Calculated properties

monoclinic As2Se3 (space group P21/c), Bi on Se's site, on the 4e site with 2 As neighbours at a mean 2.45 Å by hybrid DFT (HSE06) → nearest-neighbor Bi-As distance (charge state -1) 2.75 Å, magnitude of the Bi displacement from its lattice site for defect charge -1 0.49 Å
tetragonal Al2SbAs (space group P-4m2), substitutional Bi on the Al site, an ordered alloy by hybrid DFT (HSE06) → nearest-neighbor Bi-As distance (charge state +2) 2.72 Å, magnitude of the Bi displacement from its lattice site for defect charge +2 0.03 Å, nearest-neighbor Bi-As distance (charge state +1) 2.80 Å, magnitude of the Bi displacement from its lattice site for defect charge +1 0.10 Å, nearest-neighbor Bi-As distance (charge state 0) 2.85 Å, magnitude of the Bi displacement from its lattice site for defect charge 0 0.18 Å